DFT results

OFR2 predicts that Y₆NiGe₂ [P6̄2m] has an E_form of -0.53 eV/atom. r²SCAN predicts that Hg_In in double perovskite Ba₂InSbO₆ (1 of 4 replaced) (remark: doubtful) has a total spin magnetic moment of the cell of 0.409 μ_B and a largest single-site spin moment (m_max) of 0.062 μ_B.